We ran ωB97M-V//r2SCAN+rVV10 on the reaction O-H* + Hf(NMe2)4 → O-Hf(NMe2)3* + HNMe2 (Hf(NMe2)4 = tetrakis(dimethylamido)hafnium) at a full inhibitor layer of (3-aminopropyl)triethoxysilane (bound by APTES + H* → SiC7H18NO2* + C2H6O; 1.7 per nm²) on a-HfO2 with an OH site density of 6.7 sites/nm² (1.19 nm² supercell) (remark: not checked against measurements; one patch of a glass that a learned potential made) and found that its reaction energy with the products still adsorbed, referenced to the separated reactants is -0.36 eV.

We ran optB88-vdW//r2SCAN+rVV10 on (cyclopentadienyl)tris(dimethylamido)hafnium adsorbed on a full inhibitor layer of hexanethiol (bound by HexSH → C6H13S* + ½ H2; 6.1 per nm²) on bare W(110) (1.48 nm² cell) (remark: not checked against measurements) and found that its non-dissociative adsorption energy (negative if bound) is -0.77 eV.

We ran RPBE//r2SCAN+rVV10 on methoxo(methyl)bis(methylcyclopentadienyl)hafnium adsorbed on Ru(0001) slab carrying a complete H adlayer in the fcc hollows (1.01 nm² supercell) (remark: not checked against measurements; crowded by its periodic images) and found that its non-dissociative adsorption energy (negative if bound) is 0.52 eV.

We ran transition-state theory on r2SCAN+rVV10 on the reaction Ru(tmm)(CO)3 → Ru(tmm)(CO)2* + CO* (Ru(tmm)(CO)3 = tricarbonyl(trimethylenemethane)ruthenium) at a full inhibitor layer of acetone (bound by acetone → C3H5O* + ½ H2; 3.4 per nm²) on clean (100)-oriented TiN surface (1.78 nm² periodic slab, gas held at 10 Pa) (remark: not checked against measurements; from a constrained structure, not a true saddle; its electronic state is in doubt; other bonds change too; the product can fall back, so it assumes a further step that takes 1 s; with estimated vibrations) and found that its lg(r_net / s⁻¹) per site, competing pathways excluded, T = 150 °C is -19.6, its lg(r_net / s⁻¹) per site, competing pathways excluded, T = 250 °C is -18.4 and its lg(r_net / s⁻¹) per site, competing pathways excluded, T = 350 °C is -17.6.

We ran r2SCAN+rVV10 on the reaction [C6H5O]* + MoCl5 → Cl* + [C6H5O]MoCl4 at a full inhibitor layer of phenol (bound by phenol + OH* → C6H5O* + H2O; 4.1 per nm²) on a-SiO2 with an OH site density of 4.1 sites/nm² (1.45 nm² supercell) (remark: one patch of a glass that a learned potential made; the slab has a lower form) and found that its Bader charge on the reacting Si atom in the transition state is 3.27 e, its Bader charge on the reacting O atom in the transition state is -1.17 e, its Bader charge on the reacting Mo atom in the transition state is 2.11 e and its Bader charge on the reacting Cl atom in the transition state is -0.65 e.

We ran transition-state theory on HSE06-D3(BJ)//r2SCAN+rVV10 on the reaction MoH2(C5H5)* + H2 → MoH3* + CpH on amorphous Si3N4 with 4.3 NH2 and 4.3 NH per nm², carrying the product of N-H* + MoCp2H2 → N-MoH2(C5H5)* + CpH (1.16 nm² cell, gas at 10 Pa) (remark: not checked against measurements; a lower path may exist; includes a rearrangement of the surface; its edge-sharing tetrahedra may be unusually reactive; one patch of a glass that a learned potential made; the product can fall back, so it assumes a further step that takes 1 s; the slab has a lower form; with estimated vibrations) and found that its lg(r_net / s⁻¹) per site, competing pathways excluded, T = 150 °C is -18.3, its lg(r_net / s⁻¹) per site, competing pathways excluded, T = 250 °C is -17.0, its lg(r_net / s⁻¹) per site, competing pathways excluded, T = 350 °C is -14.9 and its lg(r_net / s⁻¹) per site, competing pathways excluded, T = 450 °C is -11.9.

When tetrakis(dimethylamido)hafnium adsorbed on a full inhibitor layer of butanoic acid (bound by nPrCOOH → C4H7O2* + ½ H2; 6.1 per nm²), less one molecule per cell, on clean copper (111) surface (1.48 nm² periodic slab, gas held at 10 Pa) is calculated with transition-state theory on optB88-vdW//r2SCAN+rVV10 (remark: not checked against measurements; with estimated vibrations), the log10 of the equilibrium site occupancy (fraction of sites) by the intact molecule at 250 °C, neglecting reactions is -8.4.